1. CoInO4 (P21/c), on the lattice of IrInO4: DFT (PBEsol) density of states within about 0.4 eV of the Fermi level 0.537 states/eV per atom, spin polarisation near the Fermi level -71.13 %, largest spin moment on one atom 1.048 μB
2. TaAsO5 (P4/nmm), uniaxially strained by -3.6% along [110]: optB88-vdW energy relative to the unstrained cell 7.578 meV/atom, uniaxial stress, positive in tension -5.133 GPa